Computed values

compound & symmetry & case & method & remark & result \\
\hline
39R-SiC & - & +3% equibiaxial strain in (11-20) & MACE-MPA-0 (machine-learned potential) & - & E$_{strained}$ − E$_{unstrained}$ 29.39 meV per atom; average in-plane stress (tensile positive) 14.30 GPa \\
tetragonal BaCaTi2O6 & P4/mmm, tetragonal & biaxial ε∥ = -0.75%, (001) plane & DFT (PBEsol) & - & E$_{strained}$ − E$_{unstrained}$ 1.790 meV per atom; average in-plane stress (tensile positive) -2.974 GPa \\
Ru4Ge3Si & R3 & +2% biaxial strain in the (11-20) plane, other dimensions held & DFT (PBE) & - & E$_{strained}$ − E$_{unstrained}$ 13.31 meV per atom; average in-plane stress (tensile positive) 7.585 GPa \\
tetragonal NbZrHfN$_3$ & I4mm, tetragonal & +0.8% equibiaxial strain in (001) & SevenNet-l3i5 (machine-learned potential) & - & E$_{strained}$ − E$_{unstrained}$ 2.370 meV per atom; average in-plane stress (tensile positive) 3.998 GPa \\
AlB2-type YB$_2$ & P6/mmm, hexagonal & -1.5% [1-100] uniaxial strain & PET-OMAD-S (machine-learned potential) & - & E$_{strained}$ − E$_{unstrained}$ 2.740 meV per atom; stress along the uniaxial loading direction (positive for tension) -4.922 GPa \\
Pb2MgSSe2 & Immm & +2% biaxial strain in the (010) plane & DFT (PBE) & - & E$_{strained}$ − E$_{unstrained}$ 8.514 meV per atom; average in-plane stress (tensile positive) 2.361 GPa \\
α-MgSO$_4$ & - & (001)-plane biaxial strain: -1.5%, cell clamped out of plane & PET-MAD-S 1.6 (machine-learned potential) & - & E$_{strained}$ − E$_{unstrained}$ 3.647 meV per atom; average in-plane stress (tensile positive) -3.680 GPa \\
tetragonal Nb$_2$BiGe$_2$Sb & P4mm, tetragonal & +1.6% equibiaxial strain in (100) & PET-MAD-S 1.6 (machine-learned potential) & - & E$_{strained}$ − E$_{unstrained}$ 5.950 meV per atom; average in-plane stress (tensile positive) 2.892 GPa \\
orthorhombic Ti$_3$HfSi$_4$ & Pmmm, orthorhombic & +1% equibiaxial strain in (010) & PET-MAD-S 1.6 (machine-learned potential) & - & E$_{strained}$ − E$_{unstrained}$ 1.538 meV per atom; average in-plane stress (tensile positive) 1.566 GPa \\
1T-HfS2 & P-3m1 & +3% biaxial strain in the (0001) plane & PET-OMAD-S+D3(BJ) (machine-learned potential) & - & E$_{strained}$ − E$_{unstrained}$ 17.39 meV per atom; average in-plane stress (tensile positive) 4.484 GPa \\
wurtzite ZnSe & P6$_3$mc, hexagonal & (10-10)-plane biaxial strain: +2.4%, cell clamped out of plane & PET-OMAD-S (machine-learned potential) & - & E$_{strained}$ − E$_{unstrained}$ 10.96 meV per atom; average in-plane stress (tensile positive) 3.095 GPa \\
monoclinic AlGa$_5$N$_6$ & Cm, monoclinic & (001)-plane biaxial strain: -3.6%, cell clamped out of plane & DFT (PBEsol) & - & E$_{strained}$ − E$_{unstrained}$ 44.78 meV per atom; average in-plane stress (tensile positive) -18.94 GPa \\
tetragonal VO$_2$ & I4/mmm, tetragonal & +3% strain along the [001] axis, no transverse cell relaxation & SevenNet-0 (machine-learned potential) & - & E$_{strained}$ − E$_{unstrained}$ 6.676 meV per atom; stress along the uniaxial loading direction (positive for tension) 2.851 GPa \\
rhombohedral CoIr & R-3m, rhombohedral & (11-20)-plane biaxial strain: -2.4%, cell clamped out of plane & SevenNet-l3i5 (machine-learned potential) & - & E$_{strained}$ − E$_{unstrained}$ 37.02 meV per atom; average in-plane stress (tensile positive) -20.91 GPa \\
rhombohedral Ge$_7$Si$_3$ & R3m, rhombohedral & +0.5% equibiaxial strain in (11-20) & SevenNet-l3i5 (machine-learned potential) & - & E$_{strained}$ − E$_{unstrained}$ 0.445 meV per atom; average in-plane stress (tensile positive) 0.627 GPa \\
Mn3AgN & P-4m2 & -1.5% biaxial strain in the (001) plane, other dimensions held & MACE-MPA-0 (machine-learned potential) & doubtful & E$_{strained}$ − E$_{unstrained}$ 4.746 meV per atom; average in-plane stress (tensile positive) -4.248 GPa \\